| Crystal | Symmetry | Case | Method | Remark | Result |
|---|---|---|---|---|---|
| trigonal TiWS₃Se | P3m1, trigonal | - | GFN1-xTB (tight binding) | - | density of states within about 0.2 eV of the Fermi level 0.206 states/eV per atom; shear modulus (Hill average) 22.49 GPa; Young's modulus (Hill average) 59.49 GPa; elastic constant C11 150.8 GPa; elastic constant C12 43.35 GPa; elastic constant C13 17.79 GPa |
| trigonal ReHfS₂Se₂ | P3m1, trigonal | - | MACE-MPA-0 (machine-learned potential) | doubtful: it includes the strain energy of another functional's geometry | formation energy -0.7 eV/atom |
| tetragonal CaSrTi₂O₆ (calcium strontium titanium oxide) | P4/mmm, tetragonal | - | GLLB-SC | - | theoretical smallest direct gap 4.163 eV |
| GeCN2O | P21 | +1.5% shear strain between [100] and [010] | PET-MAD-S 1.6 (machine-learned potential) | - | energy relative to the unstrained cell 0.780 meV/atom; shear stress 1.708 GPa |